DFT results

crystal	system	theory	remark	result
step H2O* + Cl* → HCl* + OH* on NbSi2(10-12) with Si termination	-	rev-vdW-DF2	not checked against measurements	reaction energy (each species adsorbed separately) 0.43 eV
amorphous HfO2 film surface with an areal OH density of 6.7/nm²	reaction Hf(NMe2)4 → HfC8H24N4(H)* (in which the surface's O-H bond parts, with what it took from the surface in brackets; Hf(NMe2)4 = tetrakis(dimethylamido)hafnium) at a full inhibitor layer of trimethoxy(phenyl)silane (bound by SiPh(OMe)3 + H* → SiC8H11O2* + CH4O; 2.5 per nm²), less one molecule per cell,, slab cell with a surface area of 1.19 nm²	r2SCAN+rVV10	not checked against measurements; a product has no bond to the surface, and might desorb; one patch of a glass that a learned potential made; the reference layer relaxed to a lower form	reaction energy (from the separated reactants to the adsorbed products) -0.58 eV
surface step CHC* + O* → C2* + OH* on the (111) face of rhodium	-	r2SCAN+rVV10//rev-vdW-DF2	not checked against measurements; the slab's lower magnetic state isn't used	reaction energy (each species adsorbed separately) 0.78 eV
the reaction Ta(HI)(NH)I2* → Ta(NH)I2* + HI* on N-terminated ε-TaN(10-11)	-	RPBE//rev-vdW-DF2	this method puts whole depositions too far uphill	reaction energy (each species adsorbed separately) -1.15 eV
AlFI3(ads) → AlI3(ads) + F(ads) on Al-terminated Al3Ti(110)	-	RPBE//rev-vdW-DF2	this method puts whole depositions too far uphill	reaction energy (each species adsorbed separately) -0.25 eV
clean (0001) facet of Ru	reaction [C4H9S]* + CoCp(CO)2 → [C4H9S]Co(C5H5)(CO)* + CO (CoCp(CO)2 = dicarbonyl(cyclopentadienyl)cobalt) at a full inhibitor layer of butanethiol (bound by BuSH → C4H9S* + ½ H2; 5.7 per nm²), less one molecule per cell,, slab cell with a surface area of 1.57 nm²	optB88-vdW//r2SCAN+rVV10	not checked against measurements; a spectator ligand has slipped on or left its metal; other bonds change too	reaction energy (from the separated reactants to the separated products) 0.93 eV
hydrogenated a-SiC containing 42 atom % H (Si40C44H60 supercell)	reaction Si-H + H2O → Si-OH + H2 of one molecule with one Si-H bond, one 1.49 Å bond selected for low TS energy, d(Si–H) = 1.49 Å and d(Si–C) = 1.86, 1.90, 1.92 Å at the attacked Si, leaving H bonded to 1 Si	rev-vdW-DF2 on r2SCAN+rVV10 geometries	the same calculation in r2SCAN+rVV10 missed its lab check on reaction energies; the glass is a bond-switching model	reaction energy (from the free gas and the empty glass, with the by-product removed to the gas, negative if favourable) -0.91 eV
bond-breaking step that turns adsorbed AlCl2 into adsorbed AlCl plus chlorine adatom on Al/Ir-terminated IrAl(110)	-	r2SCAN+rVV10//rev-vdW-DF2	this method puts whole depositions too far uphill	reaction energy (each species adsorbed separately) 0.04 eV
bare Cu(111)	reaction Hhfac → C5HF6O2* + H* (by C-H scission; Hhfac = hexafluoroacetylacetone (enol)), 0.88 nm² cell	r2SCAN+rVV10	not checked against measurements	reaction energy (from the separated reactants to the adsorbed products) -0.27 eV
OH-containing amorphous SiO2 (OH/Si molar ratio 1/6, cell composition Si36O75H6)	reaction Si-OH + HF → Si-F + H2O of one molecule with one Si-OH bond, single site chosen for low TS energy, bond length: 1.62 Å, attacked Si coordination: 4 O, leaving O coordination: 1 H + 1 Si, bond angle at that O: 122°	rev-vdW-DF2 on r2SCAN+rVV10 geometries	the same calculation in r2SCAN+rVV10 missed its lab check on reaction energies; the glass is a bond-switching model; counted from a lower form of the glass	reaction energy (from the free gas and the empty glass, with the by-product removed to the gas, negative if favourable) -0.24 eV
amorphous Si3N4 with surface densities of 4.3 NH2 and 4.3 NH per nm²	reaction N-H* + HfCl4 → N-HfCl3* + HCl at a full inhibitor layer of benzotriazole (bound by benzotriazole + NH2* → C6H4N3* + NH3; 3.4 per nm²), less one molecule per cell,, slab cell with a surface area of 1.16 nm²	HSE06-D3(BJ)//r2SCAN+rVV10	not checked against measurements; its edge-sharing tetrahedra may be unusually reactive; one patch of a glass that a learned potential made; the slab has a lower form	reaction energy (from the separated reactants to the separated products) 0.09 eV
the reaction Mo(cyclo[C(CHCH3)CHCHCHCH])* → Mo* + cyclo[C(CHCH3)CHCHCHCH]* on Mo(110)	-	rev-vdW-DF2	this method puts whole depositions too far uphill	reaction energy (each species adsorbed separately) -0.04 eV